Simulation summary

Crystal, Space group, System, Method, Remark, Result
Au₂SrGe₂, "Cmme, no. 67", "aluminum replacing germanium (4-fold site), 1 in 12", r2SCAN meta-GGA, -, density of states within about 0.4 eV of the Fermi energy 0.377 states/eV per atom
Cu₄Ag₅ (101) surface, "I4/mmm, no. 139", 11.3 Å film, HSE06 hybrid DFT, -, density of states within about 0.2 eV of the Fermi energy 0.244 states/eV per atom
Fe₅TaTi₄ (110) surface, "P4/mmm, no. 123", 8.3 Å film, GGA-PBEsol, -, mean nearest-neighbour (NN) spacing 2.455 Å; slab thickness d between the centres of the outermost atoms 6.461 Å; shortest interatomic contact 2.348 Å
CuNiLi₂O₄, "P2/m, no. 10", "neutral missing oxygen atom (3-fold site), 32-atom cell", r2SCAN+rVV10, doubtful, total magnetic moment per cell 1.442 μ_B
Cd8O2Se5S, P1, -, BEEF-vdW, -, E_f -0.71 eV/atom
Ni₂MgCa₂O₆, "Amm2, no. 38", -, r2SCAN meta-GGA, -, E_f -2.07 eV/atom
Pd₅S₂, "P1̄, no. 2", -, r2SCAN meta-GGA, -, lattice parameter a 5.488 Å; lattice parameter b 5.827 Å; unit cell dimension c 7.349 Å
Sn₂Hf₃S₇Se₃, "P3m1, no. 156", -, HSE06+D3(BJ), -, theoretical largest energy gap near the Fermi level 1.043 eV; theoretical highest occupied to lowest unoccupied eigenvalue gap 1.043 eV
orthorhombic SiS₂, "Ibam, no. 72", "germanium replacing sulfur, 1 in 24", DD-r2SCANH, -, theoretical largest energy gap near the Fermi level 3.809 eV; theoretical highest occupied to lowest unoccupied eigenvalue gap 3.809 eV
ZrS₃, "P2₁/m, no. 11", "cobalt replacing zirconium, 1 in 8", optPBE-vdW, -, total magnetic moment per cell 0.999 μ_B; maximum spin magnetic moment on a single atom 0.518 μ_B
CuAu I, -, "silver replacing gold, 1 in 16", r2SCAN meta-GGA, -, energy of substitution 0.25 eV
Zn₂CdMg₂S₅ (100) surface, "I4̄m2, no. 119", 7.8 Å film, N12, -, conduction band minimum below the vacuum level 3.36 eV
AuBa₂O₂Br, "R3̄m, no. 166", -, SCAN+rVV10, -, electron effective mass 0.63 m0
Fe₃Mn (100) surface, "I4/mmm, no. 139", 3.4 Å film, DFT-LDA, -, density of states within about 0.2 eV of the Fermi energy 1.049 states/eV per atom; electron spin polarization in an energy window around E_F -48.63 %; maximum spin magnetic moment on a single atom 4.022 μ_B
Au₂Sr₅O₈, "I4/mmm, no. 139", -, PBEsol+D3(BJ), -, theoretical energy gap 1.31 eV
orthorhombic NiTiSi, "Pnma, no. 62", "neutral silicon antisite on the nickel site, 24-atom cell", r2SCAN+rVV10, -, density of states within about 0.4 eV of the Fermi energy 0.536 states/eV per atom
CaNbSn, I4/mmm, -, r2SCAN meta-GGA, -, lattice parameter a 4.196 Å; unit cell dimension c 16.93 Å; D_calc 5.609 g cm⁻³; mean nearest-neighbour (NN) spacing 2.997 Å; average distance between Sn and its 9 nearest neighbours 3.068 Å
AgAuYCa (110) surface, "F4̄3m, no. 216", 10.1 Å film, HSE06 hybrid DFT, -, theoretical energy gap 0.00 eV
CoMnTe₂, "P4̄m2, no. 115", "ultrathin sheet, 1 layer", rVV10, "doubtful: the cells may be in different spin or electronic states, so their differences needn't come from the stated change", maximum spin magnetic moment on a single atom 2.758 μ_B
Al₃In₂As₄Sb, "I4̄m2, no. 119", "tellurium replacing arsenic (site 2 of 2), 1 in 12", PET-OMAD-S (machine-learned potential), -, energy of substitution 0.15 eV
PbGeSn₄S₄TeSe, "Cm, no. 8", -, r2SCAN meta-GGA, -, electron effective mass 0.51 m0
NbAlSr₂O₆, "Fm3̄m, no. 225", -, TM, -, theoretical largest energy gap near the Fermi level 3.093 eV; theoretical highest occupied to lowest unoccupied eigenvalue gap 3.093 eV
Ga₄PAsSb₂, "I4̄, no. 82", "nitrogen replacing phosphorus, 1 in 4", DD-RSH-CAM, -, theoretical largest energy gap near the Fermi level 0.708 eV; theoretical highest occupied to lowest unoccupied eigenvalue gap 0.708 eV
PtCo₂Fe₂, "R3m, no. 160", "neutral iron antisite on the platinum site, 35-atom cell", r2SCAN meta-GGA, -, mean outward displacement of first-shell atoms from the defect site -0.018 Å; max. displacement of host atoms 0.041 Å
GaNa₄I₅ (100) surface, "C2/m, no. 12", 13.1 Å film, HSE06 hybrid DFT, -, mean nearest-neighbour (NN) spacing 3.058 Å; slab thickness d between the centres of the outermost atoms 11.98 Å; shortest interatomic contact 2.926 Å
Hg₃SnS₄, "I4̄2m, no. 121", -, GGA-PBEsol, -, electron effective mass 0.28 m0
Y₆P₅As, "C2/m, no. 12", -, HSEsol, -, theoretical energy gap 0.00 eV
HfZr2MoC4, R3m, "(11-20) surface, 4.8 Å film", GGA-PBEsol, doubtful, density of states within about 0.2 eV of the Fermi energy 0.487 states/eV per atom
Nb₆Mg₃O₁₁, "P3̄m1, no. 164", "copper replacing magnesium (4-fold site), 1 in 6", HSE06 hybrid DFT, doubtful, theoretical largest energy gap near the Fermi level 0.752 eV; total magnetic moment per cell 0.999 μ_B
MoWS₃Se, "Cm, no. 8", -, HSE06+D3(BJ), -, theoretical direct band gap 1.985 eV
InAl3N4, Amm2, "neutral Al vacancy (site 1 of 2), 32-atom cell", r2SCAN meta-GGA, -, total magnetic moment per cell 3 μ_B; maximum spin magnetic moment on a single atom 0.594 μ_B
As₂S₅, "C2/c, no. 15", "tin replacing arsenic, 1 in 8", r2SCAN+D3(BJ), -, lattice parameter a 14.47 Å; lattice parameter b 8.507 Å; unit cell dimension c 6.376 Å; average distance from the dopant site to its 3 nearest neighbors 2.456 Å; ΔV_atom/V_atom 2.209 %